First-principles data

Formula	Symmetry	System	Functional	Remark	Surface energy [J/m2]
orthorhombic HfPd4Pt3 (010)	#71	9.9 Å thick film	r²SCAN	-	2.0
BaMg2O3	Immm	(100) surface, 8.9 Å film	r²SCAN+D3(BJ)	doubtful: it includes the strain energy of another functional's geometry	1.6
tetragonal Mg2SeTe (110)	#122	8.8 Å thick film	MS-B86bl	doubtful: it includes the strain energy of another functional's geometry	0.3
tetragonal Ga2In3P5 (100)	#119	8.0 Å thick film	PET-OMAD-S (machine-learned potential)	-	0.7
trigonal Co2Ge2NiPd (11-20)	#156	8.0 Å thick film	GGA-PBEsol	-	1.7
orthorhombic Al3CuPt4 (100)	#69	5.9 Å thick film	GGA-PBEsol	-	2.0
In4AlP2Sb3	Imm2	(010) surface, 4.4 Å film	GGA-PBEsol	-	0.5
rhombohedral GeSeSnTe (11-20)	#160	10.5 Å thick film	DFT-LDA	doubtful: it includes the strain energy of another functional's geometry	0.5